Simulation summary

With HSE06-D3(BJ)//r2SCAN+rVV10, we obtain for the reaction O-H* + O-SnI3* → (O)2SnI2* + HI (later ligand exchange; following O-H* + SnI4 → O-SnI3* + HI; the grafted Sn is bonded to one O of the surface) on a-SiO$_2$ at a surface coverage of 4.1 OH/nm² (1.45 nm² cell) (remark: r2SCAN+rVV10 missed its lab check on barriers; one patch of a glass that a learned potential made) an activation energy of 1.64 eV and a reverse energy barrier from the product state before desorption of 0.47 eV.